Calculated properties

## Ru (space group P63/mmc), randomly placed Zr atoms on Ru sites, 12.0 per 100 lattice sites
DFT-PBEsol results
minimum Zr–Zr nearest-neighbor distance: 2.77 Å
shortest Zr–Ru distance: 2.56 Å
minimum Ru–Ru nearest-neighbor distance: 2.53 Å